{"compound": "α-aluminum oxide", "space_group": "R-3c", "system": "calcium-gallium pair (Ca_Al–Ga_Al), charge -1, atom: Ca with 6 O at 2.08 to 2.29 Å, part of the defect", "method": "r2SCAN", "net Bader charge on Ca in the ground state [e]": 1.50}
{"compound": "the reaction Ti(CH3CH(CH3)O)* → TiO* + CH3CHCH3* on N/Ti-terminated TiN(100)", "method": "rev-vdW-DF2", "remark": "this method missed its lab check", "intrinsic activation energy of the surface step, from the adsorbed reactant [eV]": 0.87}
{"compound": "clean β-Ga2O3(010) slab", "system": "ordered monolayer of the phosphonic acid C8H19O3P (R-PO(OH)2 → RPO3H* + H*, R = octyl, H* on a surface anion), areal density 1.46 nm⁻², 1-molecule supercell", "method": "optB88-vdW on rev-vdW-DF2 geometries", "remark": "this kind of calculation missed its lab check; such changes were mostly too negative; protons moved, so the layer isn't quite the equation's product", "ΔΦ (vacuum level shift, no band bending) [eV]": -0.68}
{"compound": "bare WC(0001), ending in W", "system": "ordered monolayer of the thiol C18H38S (R-SH → RS* + ½ H2, R = octadecyl), areal density 3.9 nm⁻², 2-molecule supercell", "method": "optB88-vdW on rev-vdW-DF2 geometries", "remark": "not checked against measurements; noisy by about 0.05 eV", "WF of the uncoated surface [eV]": 5.10}
{"compound": "Si dangling bond (backed by two O and one Si) with added F near the interface of SiO2 on Si(001) (model 2)", "system": "in the amorphous SiO2, 0.9 Å away from interface 1", "method": "r2SCAN", "remark": "one site in one model; the defect moves or rebonds away from this site; the site was built around H, so may be tight; a lower structure may be missing; not checked against measurements", "reaction energy ΔE for passivation with a reservoir of F2 molecules (Fermi level in the middle of the silicon band gap, negative when exothermic) [eV]": -4.56, "ΔE_pass (from HF, 1/2 H2 released, E_F at Si midgap, negative if exothermic) [eV]": -1.74}
{"compound": "gaseous LaCl2(OiPr)", "system": "name: dichloro(isopropoxo)lanthanum", "method": "binary-encounter-Bethe (BEB) theory on G0W0 levels//ωB97X-D3(BJ)", "remark": "not checked against measurements", "total electron-impact ionization cross section at 100 eV [Å²]": 22.4, "total electron-impact ionization cross section at 200 eV [Å²]": 17.5, "total electron-impact ionization cross section at 500 eV [Å²]": 10.1, "total electron-impact ionization cross section at 1000 eV [Å²]": 6.11}
{"compound": "tetragonal Ti2CN", "space_group": "I4_1/amd", "system": "iridium substituting for titanium (Ir_Ti), ordered alloy", "method": "optB86b-vdW on r2SCAN geometries", "remark": "not checked against measurements", "solution energy of Ir relative to bulk Ir and bulk Ti [eV]": 5.18}
{"compound": "orthorhombic HfO2 (hafnia)", "space_group": "Pca2_1", "system": "fluorine-strontium pair (F_O–Sr_Hf), charge 0, spin 1/2, on the O site with 3 Hf at a mean 2.10 Å, about C1 symmetry, nucleus: Hf with 7 O at 2.03 to 2.27 Å, 3.99 Å from the atom with the most spin", "method": "r2SCAN on HSE06 geometries", "remark": "this charge is never the stable one; the electron may be partly the host's own", "net unpaired spin inside the atomic Voronoi polyhedron [electrons]": 0.008}
{"compound": "the reaction HCOOH* → HCO* + OH* on Ru(10-15) precovered with 1.2 chd per nm²", "system": "1.69 nm² cell, chd: 1,3-cyclohexadiene", "method": "r2SCAN+rVV10//rev-vdW-DF2", "remark": "the same calculation in rev-vdW-DF2 missed its lab check on clean surfaces' barriers", "intrinsic activation energy of the surface step, from the adsorbed reactant [eV]": 0.47, "E_a of the reverse step, with the products adsorbed apart as the reference [eV]": 1.44}
{"compound": "reaction Ti(CH3)2Cp2* → Ti(CH3)Cp2* + CH3* on Si-terminated C54-TiSi2(111) precovered with 2.8 (Cp) per nm²", "system": "periodic surface cell of 1.82 square nanometres", "method": "harmonic transition-state theory on optB88-vdW//rev-vdW-DF2", "remark": "the same calculation in rev-vdW-DF2 missed its lab check on clean surfaces' barriers; no saddle, and the path may rise further; may be too fast, as any rise to the separated fragments isn't counted", "lg(k_fwd/s⁻¹) at 200 °C": 9.8, "lg(k_fwd/s⁻¹) at 300 °C": 10.2, "lg(k_fwd/s⁻¹) at 400 °C": 10.5}
{"compound": "glassy TiO2", "system": "reaction Ti-O + CH3OH → Ti-OCH3 + H-O of one molecule with one Ti-O bond, for one 1.84 Å Ti–O bond chosen for its low-energy transition state, attacked Ti coordinated by 6 O, leaving O by 2 Ti, Ti–O–Ti angle 101°", "method": "rev-vdW-DF2 on r2SCAN+rVV10 geometries", "remark": "barely checked against measurements; a learned potential made the glass; other bonds change too; probably about 0.2 eV too low, to judge by coupled cluster on molecules; the search is unsure in glasses with a metal; includes a lasting rearrangement of the glass", "E_TS (vs. free gas + empty glass) [eV]": 0.46}
{"compound": "cubic Mo (molybdenum)", "space_group": "Im-3m", "system": "complex of an interstitial C atom and a substitutional S_Mo defect, 108-site cell, 1.77 Å separation, no common host neighbours, C with 5 Mo neighbours", "method": "r2SCAN", "offset Δr(S) from the lattice site [Å]": 0.60}
{"compound": "cubic SrF2 (strontium fluoride)", "space_group": "Fm-3m", "system": "C1 (fluorite) structure, fully relaxed tensile deformation in the [110] direction", "method": "r2SCAN", "remark": "past the first instability in r2SCAN", "transverse strain perpendicular to the loading direction and to [001] at 30% tensile strain [%]": -6.4, "transverse strain perpendicular to the loading direction and to [001] at 32.5% tensile strain [%]": -6.7}
{"compound": "reactant complex of the gas-phase protolysis WH2Cp2 + CH3C(O)OH → WH(CH3C(O)O)Cp2 + H2", "system": "2S+1 = 1", "method": "PBE0-D3(BJ)//ωB97X-D3(BJ)", "remark": "not checked against measurements", "H(298 K) − ΣH(free reactants, 298 K) [kJ/mol]": -39.8}
{"compound": "reactant complex of the gas-phase abstraction Ru(MeCp)2 + Cl → Ru(cyclo[C(CH2)CHCHCHCH])(MeCp) + HCl", "system": "multiplicity: doublet", "method": "ωB97X-D3(BJ)", "molar entropy at 298 K and 1 bar referenced to the isolated reactants [J/(mol K)]": -111.4, "bond length d_Ru–Cl of the additional bond between the two reacting species [Å]": 2.80, "Ru-Cl Mayer bond order (extra bond between the reactants)": 0.49, "Hirshfeld partial charge summed over the first reactant's atoms [e]": 0.41, "net unpaired spin population on the atoms from the first reactant": 0.72}
{"compound": "amorphous In-Ga oxide (In:Ga = 3:1)", "system": "In atom (bonded to 6 O at 2.18 to 2.39 Å), defect-free, quenched sample 5", "method": "HSE06 on r2SCAN geometries", "remark": "such values missed their lab check, which had only other elements; a learned potential made the glass", "nuclear quadrupole interaction constant C_Q(¹¹⁵In) [MHz]": 188}